Calculated properties

mBEEF gives the (100) surface of Ru2Co3 (C2/m) (3.6 Å film) a net magnetic moment of 1.78 μB per atom.
HSE06 gives Ge substituting for Al (site 6 of 7) in GaAl7P3As5 (Pm) (1 in 14) a calculated widest gap near the Fermi level of 1.828 eV and a calculated gap between filled and empty levels of 0.000 eV.
HISS predicts that a (110) slab of Co$_2$Pt (I4/mmm) (7.4 Å film) has a work function of 4.63 eV.
PBEsol predicts that Mg$_2$ZrPt$_3$ (P-3m1) has a density of states within about 0.4 eV of the Fermi level of 0.490 states/eV per atom.